a free-standing (001) film of 6 cation layers cut from polar orthorhombic (Pca21) ZrO2, polar axis c, with 1 × (O replaced by N on the positive face and H⁺ added on the negative face) per 27 Å² cell / r2SCAN on r2SCAN+rVV10 geometries (remark: not checked against measurements; rough, as the bare film leaves this phase) / energy change from the bare film (per pair of charges put on the faces, taking up NH3 and giving off H2O, negative if favorable) 2.968 eV